When the reaction Ta(NH3)Cp(CO)4* → TaCp(CO)4* + NH3* on N-terminated ε-TaN(10-11) is calculated with rev-vdW-DF2 (remark: this method missed its lab check), the activation barrier relative to the adsorbed reactant is 0.75 eV.
We ran HISS on the H–vacancy complex (H_i–Vac_As) in zinc blende gallium(III) arsenide [F-43m] (spin state with total moment 0 μB for defect charge +2 and 1 μB for defect charge +1, metastable form of the defect at charge +1) (remark: one charge is never the lowest (negative U); this method missed its lab check) and found that its transition level ε(2+/+) measured from the VBM is 1.00 eV and its transition level ε(2+/+) measured down from the CBM is 0.72 eV.
When the band of the C-C stretch of CH bonded to two C (the 2nd highest in wavenumber of 4 such; 2 modes per cell) at the reacting site after the step RuCp2 → Ru(C5H5)* + C5H5* on bare Al(111) (1.1 nm² cell) is calculated with PBEsol (remark: not checked against measurements; the product may have lower forms), the IR band intensity per simulation cell (electric field along the surface normal) is 0.1 km/mol.
When a bilayer of WSiGeN4 (N-Ge-N-W-N-Si-N from the bottom) on WSi2N4 in AbBcBbA CaAbAaC stacking (stacking sequence read from the bottom up, capital letters denote anions, lattice-matched by strain) is calculated with LDA (remark: not checked against measurements), the valence band maximum with respect to the top-surface vacuum level is -4.801 eV and the CBM energy referenced to the top-surface vacuum level is -3.409 eV.